First-principles data

HfCrAs$_{2}$ (P$\bar{3}$m1, No. 164), $\mathrm{Ta_{Hf}}$ defect, 1 in 8; PBEsol; electronic density of states near the Fermi level (within about 0.4 eV) 0.478 states/eV per atom; total magnetization of the cell 0.001 μB; largest on-site spin moment 2.557 μB
ZnNi$_{3}$Si$_{2}$ (P6/mmm, No. 191), $\mathrm{Pd_{Ni}}$ defect, 1 in 18; r²SCAN; electronic density of states near the Fermi level (within about 0.4 eV) 0.394 states/eV per atom
MoTaN (P4/nmm, No. 129), $\mathrm{Sb_{Mo}}$ defect, 12.5% Sb; r²SCAN; electronic density of states near the Fermi level (within about 0.4 eV) 0.265 states/eV per atom
Y2SnN (R-3m), neutral Sn vacancy, 28-atom cell; optPBE-vdW; electronic density of states near the Fermi level (within about 0.4 eV) 0.421 states/eV per atom
NiTi$_{3}$S$_{6}$ (R$\bar{3}$, No. 148), $\mathrm{Pt_{Ti}}$ defect (site 2 of 2), 16.7% Pt; r²SCAN; electronic density of states near the Fermi level (within about 0.4 eV) 0.502 states/eV per atom
W4C3 (I4/mmm); BLYP; electronic density of states near the Fermi level (within about 0.4 eV) 0.407 states/eV per atom
Co$_{5}$Se$_{8}$ (F$\bar{4}$3m, No. 216); r2SCAN-L; electronic density of states near the Fermi level (within about 0.4 eV) 0.643 states/eV per atom
In2SnGeTe4 (P2/m), neutral Ge-on-In antisite (site 2 of 2), 32-atom cell; r²SCAN; electronic density of states near the Fermi level (within about 0.4 eV) 0.356 states/eV per atom
ordered Hf$_{2}$In$_{0.5}$Ga$_{0.5}$ (P4/mcc, No. 124); PBEsol; electronic density of states near the Fermi level (within about 0.4 eV) 1.055 states/eV per atom
SnAu$_{6}$In$_{2}$Sb (Pmm2, No. 25); MS-B86bl; electronic density of states near the Fermi level (within about 0.4 eV) 0.371 states/eV per atom
Al$_{2}$Ta$_{2}$Ti$_{3}$C$_{3}$ (R3m, No. 160); HSE06; electronic density of states near the Fermi level (within about 0.4 eV) 0.253 states/eV per atom
MoNb$_{4}$HfN$_{6}$ (R3, No. 146); BEEF-vdW; electronic density of states near the Fermi level (within about 0.4 eV) 0.208 states/eV per atom
SnVSe$_{4}$ (C2/m, No. 12); EV93; electronic density of states near the Fermi level (within about 0.4 eV) 0.430 states/eV per atom; spin polarization ratio near the Fermi energy 58.94 %; largest on-site spin moment 1.282 μB
CuMgSb (Pnma, No. 62), $\mathrm{Sn_{Sb}}$ defect, 1 in 16; PBEsol; electronic density of states near the Fermi level (within about 0.4 eV) 0.163 states/eV per atom
CuZr$_{4}$Mg (P4/mmm, No. 123), neutral $\mathrm{Zr_{Cu}}$ defect, 24-atom cell; r2SCAN+SOC; electronic density of states near the Fermi level (within about 0.4 eV) 0.959 states/eV per atom
Mo$_{2}$WTaSe$_{8}$ (Imm2, No. 44); HISS; electronic density of states near the Fermi level (within about 0.4 eV) 0.167 states/eV per atom
La2YPt4Ga3 (C222), neutral Ga-on-Pt antisite (site 3 of 3), 30-atom cell; HLE17 (remark: doubtful: the average over energy may be far from the value at the Fermi level itself, and can even change the other way); electronic density of states near the Fermi level (within about 0.4 eV) 1.116 states/eV per atom
In$_{2}$VZr$_{3}$C$_{2}$ (P3m1, No. 156); r2SCAN+D3(BJ)-ATM (remark: doubtful: a missing or small moment may come from starting with too little spin, or none); electronic density of states near the Fermi level (within about 0.4 eV) 0.418 states/eV per atom
Zn$_{12}$Lu (C2/m, No. 12); N12; electronic density of states near the Fermi level (within about 0.4 eV) 0.225 states/eV per atom
Hf$_{3}$Te (P1, No. 1); GAM; electronic density of states near the Fermi level (within about 0.4 eV) 0.650 states/eV per atom
NiCo$_{4}$Nb (F$\bar{4}$3m, No. 216); HISS; electronic density of states near the Fermi level (within about 0.4 eV) 0.265 states/eV per atom; spin polarization ratio near the Fermi energy 12.17 %; largest on-site spin moment 1.915 μB
GaTi$_{4}$SiC$_{2}$ (P$\bar{6}$m2, No. 187); r²SCAN; electronic density of states near the Fermi level (within about 0.4 eV) 0.358 states/eV per atom
HfZrTi2Ni4Si4 (Cm); BLYP; electronic density of states near the Fermi level (within about 0.4 eV) 0.672 states/eV per atom
NbZr$_{3}$C$_{2}$N$_{2}$ (R$\bar{3}$m, No. 166), $\mathrm{W_{Nb}}$ defect, 1 in 4; r²SCAN; electronic density of states near the Fermi level (within about 0.4 eV) 0.297 states/eV per atom